TaRh4Al5 (P4/mmm), Zn substituting for Al (site 1 of 3), 1 in 20 / r²SCAN / energy of substitution 1.0 eV
ZnPt2SrGe, (100)-oriented slab, roughly 9 angstroms thick, using the ordered phase's crystallographic axes, outermost platinum atoms replaced by palladium / HSE / calculated energy gap 0.0 eV
Mn2NbTa3(110) surface (P4/mmm), film thickness 8.7 Å / DFT-LDA (remark: doubtful: it includes the strain energy of another functional's geometry) / surface energy σ 3.1 J/m²
Rh8AgW3 (P1), large pair separation / HSE (remark: doubtful: it includes the strain energy of another functional's geometry) / pair interaction energy (negative = attractive) 0.002 eV
Rh2YAs2(100) surface (P4/nmm), film thickness 4.2 Å / MS1 / electronic density of states near the Fermi level (within about 0.2 eV) 0.741 states/eV per atom
MgHg5SeTe5 (Cm), Tl substituting for Hg (site 4 of 5), 10% Tl / HSE / calculated energy gap between occupied and unoccupied states 0.000 eV
Ag6Au2Sb(010) surface (Immm), film thickness 8.7 Å / GGA-PBEsol / electron work function 4.3 eV
Pb4SSe3 (P4/mmm), neutral Se self-interstitial, 32-atom cell, chemical potentials of the pure elements / r²SCAN / formation energy E_f 1.5 eV